Calculated properties

hydroxylated α-Al2O3(0001), with 15.3 bridging OH per nm², C atom (bonded to 3 H and C; one of 6 alike) of intact adsorbed In(acac)3, coverage 0.73 per nm² | r2SCAN+rVV10 | shortest bond length C-H: 1.09 Å | longest bond length C-H: 1.10 Å | bond length C-C: 1.50 Å | height above the adsorbate-free surface's top heavy atom: 3.3 Å
α-cristobalite SiO2(101) surface with 4.9 Si-CH3 groups per nm², surface C atom (bonded to 3 H, and to O of the adsorbate; 3.1 Å above the adsorbate-free surface's top heavy atom) beside reacted RuO4 (turned into CH3O4Ru (with CH3 from the slab, on Si)), coverage 0.61 per nm² | r2SCAN+rVV10 (remark: other products may be lower) | shortest bond length C-H: 1.09 Å | longest bond length C-H: 1.10 Å | bond length C-O (to the adsorbate): 1.42 Å